Computed values

Within r2SCAN, Rh2IrSn4 (space group C2/m) is found to have a bulk modulus B of 99 GPa.

Within r2SCAN, alpha-samarium metaborate is found to have a bulk modulus B of 137 GPa.

monoclinic bismuth diselenide (space group C2/m) was studied in r2SCAN+rVV10, where its bulk modulus B equals 31 GPa.

trigonal Ba3Cu2Mg2Sb4 (space group P-3m1) was studied in r2SCAN+rVV10, where its bulk modulus B equals 46 GPa.

Within r2SCAN, triclinic Mg2Nb2O8Ta (space group P-1) is found to have a bulk modulus B of 177 GPa.

Sr2Ni(SeO3)2Cl2 (space group P21/c) was studied in r2SCAN+U, where its bulk modulus B equals 60 GPa.

tetragonal AlSb2Ti5 (space group I4/mcm) was studied in r2SCAN, where its bulk modulus B equals 125 GPa.

C3H9ClN2O2 (space group P21) was studied in r2SCAN+rVV10, where its bulk modulus B equals 20 GPa.

orthorhombic As2Ba2Sc (space group Ibam) was studied in r2SCAN+rVV10, where its bulk modulus B equals 42 GPa.

Within r2SCAN, triclinic K2Zn(H2P2O7)2·2H2O (space group P-1) is found to have a bulk modulus B of 25 GPa.

cubic AgNiY4 (space group F-43m) was studied in r2SCAN, where its bulk modulus B equals 59 GPa.

Within r2SCAN+U, triclinic LiO2Ti (space group P-1) is found to have a bulk modulus B of 114 GPa.

Within r2SCAN, hexagonal Be3O4Sr (space group P-62c) is found to have a bulk modulus B of 148 GPa.

Within r2SCAN, monoclinic Au2PtSn4 (space group C2/m) is found to have a bulk modulus B of 87 GPa.

Within r2SCAN, monoclinic C2NO2Ti6 (space group C2/m) is found to have a bulk modulus B of 218 GPa.

Within r2SCAN, luzonite-type AlAs4Ga3 is found to have a bulk modulus B of 73 GPa.